Simulation summary

Within HSE06, Rb₃AuPb₄ (Imm2) is found to have a theoretical energy band gap of 0.45 eV.
Within r²SCAN, Sr₂BiNbO₆ (R3) is found to have a mean atomic volume of 15.7 Å3/atom.